r²SCAN run on CuNb2O6 (P-1) (remark: not the ground state) finished: ΔH_f = -2.39 eV atom⁻¹
PBEsol run on VAlO4 (P2/c) finished: wavenumber of the lowest-lying optical phonon at the Brillouin zone centre (negative if imaginary) = 129.0 cm⁻¹, mean electronic dielectric constant ε_∞ = 6.958, polarization-averaged long-wavelength refractive index = 2.638
HSE12s run on Zn3BaO4 (Cmmm) (remark: doubtful) finished: hole effective mass (harmonic mean over directions) = 0.781 mₑ
PBEsol run on Zr2CS MAX phase (P63/mmc) finished: density of electronic states g(E) within roughly 0.2 eV on either side of the Fermi level = 0.206 states/eV per atom